amorphous indium gallium oxide with an atomic In:Ga ratio of 1:1, O atom (bonded to 2 In and 2 Ga; 2.85 Å from the defect) at interstitial H (charge -1; as H on metal; nearest metals Ga at 1.5 Å, In at 2.0 Å, In at 2.8 Å, Ga at 3.1 Å and In at 3.5 Å) / HSE06 on r²SCAN geometries (remark: such values missed their lab check; a learned potential made the glass; usually not the lowest form at this charge) / nuclear quadrupole coupling constant C_Q of ¹⁷O: 2.07 MHz
the gas-phase dissociative electron attachment e⁻ + AsMe2(NHtBu) → AsMe2⁻ + NHtBu / B2GP-PLYP-D3(BJ)//ωB97X-D3(BJ) (remark: not checked against measurements) / thermodynamic energy threshold E$_{thr}$ at 0 K: 2.12 eV
lone Mn ad-atom on Nb(100) / r²SCAN+rVV10 (remark: functionals disagree on its spin) / d(ad–Nb), shortest, most stable site: 2.70 Å / adsorption height at the most stable site, measured from the clean surface's topmost atom: 1.63 Å / q$_{Bader}$ at the most stable adsorption site: -0.35 e / size of the adatom's Hirshfeld spin moment at its lowest-energy binding site: 3.82 μ_B
the aqueous oxidation of the Si-Ge bond of SiH2(GeH3)-GeH3 (a cluster model of SiGe) by H2O2, 6 further explicit waters, etchant at 1 mol/L, multistep oxidation / r²SCAN-D4/SMD//B3LYP-D4 (remark: this method missed its lab check; in ωB97M-V/SMD it lies below a neighboring minimum, so is no barrier from that side) / Gibbs free energy of the first transition state (Si-O bond formation and H transfer) relative to the separated reactants at 25 °C: 75.9 kJ mol⁻¹
the reaction SiH3N(CH3)2* → SiH2N(CH3)2* + H* on Si-terminated CoSi2(111) precovered with 1.3 iPr-amd per nm², 1.49 nm² cell, iPr-amd: N,N'-diisopropylacetamidinate / r²SCAN+rVV10//rev-vdW-DF2 (remark: the same calculation in rev-vdW-DF2 missed its lab check on clean surfaces' barriers; it may split as it lands) / activation barrier relative to the adsorbed reactant: 0.44 eV
sphalerite (zinc monosulfide), substitutional Pd on the Zn site / DD-RSH-CAM / highest stable defect charge state: 1 e / lowest thermodynamically stable charge state: -2 e
alpha-Al2O3 (space group R-3c), interstitial Co, charge +2, spin 3/2, about Ci symmetry, nucleus: Co with 6 O at 1.98 to 1.99 Å and 2 Al at 2.25 Å, part of the defect and with the most spin / PBEsol on HSE06 geometries (remark: not checked against measurements; the sign means little, as η is near 1) / cobalt-59 electric quadrupole coupling constant eQV_zz/h: 149 MHz
ordered Ga$_{0.75}$Al$_{0.25}$P (space group P-43m, cubic), Ru interstitial, alloy with an ordered atomic arrangement / DD-RSH-CAM (remark: a lower state may be missing; a further charge may be stable; this method missed its lab check) / highest stable defect charge state: 2 e
Au (space group Fm-3m), Al on Au's site / DFT (r2SCAN) / q$_{Bader}$(Al): 1.81 e / local magnetic moment on Al: 0 μ_B / relaxation volume: -2.7 Å³ / closest Al-Au contact: 2.86 Å
polar orthorhombic (Pca21) HfO2 with Sc on 12.5% of the cation sites and W on 6.25% of the cation sites, stress-free, one quasi-random Hf26Sc4W2O64 cell, uniform polarization reversal with oxygen crossing the cation planes, through Pbcm / r²SCAN+rVV10 / V$_{TS}$ per cation: 32.07 Å³ / calculated energy band gap (at the transition state): 2.55 eV
W substituting for Ir at the Σ3 (111)[1-10] symmetric tilt grain boundary in CsCl-type IrAl, substituting on the most compressed Ir site, one solute atom per 0.62 nm² / DFT (r2SCAN) (remark: not checked against measurements) / bulk-to-segregation-site energy difference for the solute, substitutional in bulk IrAl as reference (negative = exothermic segregation): 0.59 eV
InGaZnO4 (space group P2/m), Al on Ga's site next to interstitial F, with its cations ordered, net spin 3 μB at charge +2 and 2 μB at charge +1 / DFT (r2SCAN) (remark: the same atoms are lower as another defect; one charge would lose its carrier to a band; depends on the cell's size; from an extrapolated curve; such barriers missed their lab check, and real ones can be far lower) / classical barrier for hole capture at charge state +1 (configuration-coordinate diagram): 0.37 eV
MoS2 (space group P63/mmc), 2H polytype, in tension along [10-10], other stresses relaxed / r²SCAN+rVV10 / interatomic distance of the most elongated Mo-S neighbor pair at 12.5% strain in tension: 2.536 Å / interatomic distance of the most elongated Mo-S neighbor pair at 15% strain in tension: 2.569 Å / interatomic distance of the most elongated Mo-S neighbor pair at 17.5% strain in tension: 2.606 Å / interatomic distance of the most elongated Mo-S neighbor pair at 20% strain in tension: 2.647 Å / interatomic distance of the most elongated Mo-S neighbor pair at 22.5% strain in tension: 2.694 Å / interatomic distance of the most elongated Mo-S neighbor pair at 25% strain in tension: 2.747 Å
HfSiO4 (space group I41/amd), Ni on Hf's site, charge -1, spin 3/2, about Cs symmetry, nucleus: O with 1 Si at 1.62 Å and 1 Hf at 2.09 Å, 2.35 Å from the atom with the most spin / DD-PBE0 on HSE06 geometries / isotropic hyperfine parameter a for ¹⁷O: -12.3 MHz / electron–nuclear dipolar coupling constant T for ¹⁷O (A∥ = A$_{iso}$ + 2T): -6.13 MHz / nuclear quadrupole coupling constant of ¹⁷O: 3.39 MHz / local spin population from Voronoi analysis: 0.097 electrons
amorphous phase of In-Ga-Zn-O with 3:2:1 cation stoichiometry, O atom (bonded to 1 In, 1 Ga and 1 Zn; 2.65 Å from the defect) at interstitial H (charge -1; as a hydroxyl; nearest metals Ga at 2.3 Å, In at 2.5 Å, Ga at 2.5 Å, In at 2.6 Å and In at 2.9 Å) / DFT (r2SCAN) (remark: not checked against measurements; a learned potential made the glass; metals trap two of the electrons, and in HSE06 such forms are almost never as stable as charge +1; includes a lasting rearrangement of the glass; without the cell's charged background, about 0.2 eV higher per unit of positive charge; with the core hole its sign may differ) / ΔE$_B$(O 1s, initial state) with respect to the pristine-film O average: -0.07 eV / change in the atom's initial-state O 1s binding energy on introducing the defect: 0.13 eV
NH$_2$ on bare germanium(111), (2×2) with adatoms and rest atoms, not dissociated, surface concentration 0.60E14 cm-2 / r²SCAN+rVV10 (remark: the gap nearly closes, so it's sensitive to the cell and method; at best metastable, as a reacted form is lower in r2SCAN+rVV10) / q$_{ads}$ (Bader, net): -0.50 e / VL shift upon adsorption: -0.11 eV / adsorbate spin magnetic moment from Hirshfeld partitioning (absolute value): 0.00 μ_B
amorphous Ga-Zn oxide (Ga:Zn = 1:2), O atom (bonded to 2 Ga and 1 Zn; 3.81 Å from the defect) at an O vacancy (charge +2; the missing O was bonded to 1 Ga and 2 Zn; nearest metals Zn at 2.1 Å, Zn at 2.1 Å, Ga at 2.5 Å, Zn at 2.9 Å and Zn at 3.3 Å) / LAK on r²SCAN geometries (remark: such values missed their lab check; a learned potential made the glass; includes a lasting rearrangement of the glass) / nuclear quadrupole coupling constant C_Q of ¹⁷O: 5.12 MHz
amorphous indium gallium oxide with an atomic In:Ga ratio of 1:2, Ga atom (bonded to 4 O; 1.98 Å from the defect) at an O vacancy (charge +2; the missing O was bonded to 3 Ga; nearest metals Ga at 2.0 Å, Ga at 2.1 Å, Ga at 2.2 Å, In at 3.2 Å and Ga at 3.7 Å) / LAK on r²SCAN geometries (remark: such values missed their lab check; a learned potential made the glass; includes a lasting rearrangement of the glass) / C_Q(⁷¹Ga): 33.5 MHz
interstitial O near the HfO$_2$/Si(001) interface, 0.7 Å into the Si from interface 1, the upper (001) face of Si against HfO2, bonded to 2 Si at charge 0, bonded to 1 Hf + 2 Si at charge -2 / hybrid DFT (HSE06) (remark: one site in one model; this method missed its lab check) / isotropic 29Si hyperfine splitting constant of the atom bearing the most spin density, in the -1 charge state: -278.2 MHz
ruthenium monosilicide (space group Pm-3m, cubic), vacancy-mediated Sb diffusion, begun from Sb on an Ru site and an Ru vacancy, lowest pair configuration with Sb relocated to an Si site / PBEsol on r²SCAN geometries (remark: not checked against measurements; an upper bound; activation energies built on it missed their lab check) / E$_m$ (3D): 3.31 eV / energy of the highest solute–vacancy exchange transition state above the lowest-energy solute–vacancy pair: 1.06 eV
hydroxylated monoclinic HfO2(-111), with 2.3 terminal OH and 2.3 bridging OH per nm², band of the O-H stretch of OH bonded to two Hf (one mode per cell) at the reacting site after the step O-H* + RuCp2 → O-Ru(C5H5)* + CpH, 1.3 nm² cell / rev-vdW-DF2 (remark: not checked against measurements; the product may have lower forms) / IR intensity per cell from the dynamic dipole normal to the surface: 2.4 km/mol
one Sb atom on free-standing monolayer 1H-MoTe2 with one Mo vacancy, where it lands / r²SCAN+rVV10 / net atomic charge of Sb from Bader analysis: 0.35 e / m$_{Hirshfeld}$(Sb): 0.01 μ_B / M$_{tot}$: 1 μ_B / shortest antimony–tellurium distance: 2.75 Å
hydroxylated wurtzite ZnO(0001), with 5.6 bridging OH per nm², ordered monolayer of the aminosilane C14H16F17NSi (O-H* + R-SiMe2(NMe2) → O-SiMe2R* + HNMe2, R = 1H,1H,2H,2H-perfluorodecyl), 2.77 molecules per nm², 1 per cell / rev-vdW-DF2 (remark: the polar slab has an unscreened field) / tail gauche bond count: 0 per cell / mean number of surface anchoring bonds: 1 per molecule / Si(molecule)–O(surface) bond length: 1.65 Å
the gas-phase protolysis MoO(OH)3Cl + H2O → MoO(OH)4 + HCl / transition-state theory with Eckart tunneling on ωB97M-V//ωB97X-D3(BJ) (remark: this method missed its lab check on rates) / log10 of the bimolecular rate constant in cm³/(molecule·s) at 100 °C (high-pressure limit): -15.4 / log10 of the bimolecular rate constant in cm³/(molecule·s) at 200 °C (high-pressure limit): -15.0 / log10 of the bimolecular rate constant in cm³/(molecule·s) at 300 °C (high-pressure limit): -14.8 / log10 of the bimolecular rate constant in cm³/(molecule·s) at 400 °C (high-pressure limit): -14.6